Simulation summary

According to vdW-DF2, the (1 1 0) surface of La$_2$ZnIn in P4/mmm, no. 123 (10.6 Å film) (remark: doubtful: the cells may differ in a second way, such as a distortion that only some of them made, so their differences needn't come from the stated change) has an electron work function of 3.36 eV.

At the DFT (PBEsol) level, the (1 0 0) surface of Rh$_2$Cu$_5$ in C2/c, no. 15 (11.4 Å film) shows an electron work function of 4.62 eV.

According to r2SCAN+SOC, the (11$\bar{2}$0) surface of LaPdAuAg in R3m, no. 160 (9.2 Å film) has an electron work function of 3.86 eV.

At the DFT (PBEsol) level, the (1 0 0) surface of BaAuNiSn$_2$ in P4/nmm, no. 129 (4.7 Å film) shows an electron work function of 2.94 eV.

At the DFT (PBEsol) level, the (001) surface of ZrIr in Cmcm (6.5 Å film) shows an electron work function of 4.31 eV.

According to HSE06+D3(BJ), a sheet of Ag2RhCl6 in R-3 (2 layers) has an electron work function of 7.61 eV.

According to DFT (PBEsol), the (0 0 1) surface of FePt$_2$ in I4$_1$/amd, no. 141 (5.7 Å film) has an electron work function of 5.29 eV.

According to r2SCAN meta-GGA, the (10-10) surface of YGa3Al2 in P-3m1 (15.7 Å film) has an electron work function of 4.19 eV.

According to DFT (PBEsol), a film, in (11$\bar{2}$0) orientation, of Pt$_7$Ni$_2$ (about 7 Å thick ({211} on the underlying cubic axes)) has an electron work function of 5.60 eV.

According to DFT-LDA, the (010) surface of CaMg3Zn in P21/m (8.5 Å film) has an electron work function of 3.51 eV.

At the DFT (PBEsol) level, a film, in (100) orientation, of Ru$_3$CoAl$_4$ (about 8 Å thick ({110} on the underlying cubic axes), with Cu for the outermost Al) shows an electron work function of 4.93 eV.

At the HSEsol level, the (100) surface of CaNiO3 in I4/mcm (7.6 Å film) (remark: doubtful: this k-mesh is coarse for a metal) shows an electron work function of 6.05 eV.

At the HSE06 hybrid DFT level, the (1 1 0) surface of HfZr$_2$Ag in P4/mmm, no. 123 (6.7 Å film) shows an electron work function of 3.83 eV.

At the DFT-LDA level, the (11$\bar{2}$0) surface of Ni$_2$Ga$_2$Al in P$\bar{3}$m1, no. 164 (4.0 Å film) shows an electron work function of 4.87 eV.

At the HISS level, the (0 1 0) surface of Ba$_2$AgIn$_2$ in C2/m, no. 12 (10.4 Å film) shows an electron work function of 2.91 eV.

At the HSE06 hybrid DFT level, the (1 0 0) surface of ScMnRuSi$_2$ in I$\bar{4}$m2, no. 119 (7.7 Å film) shows an electron work function of 4.32 eV.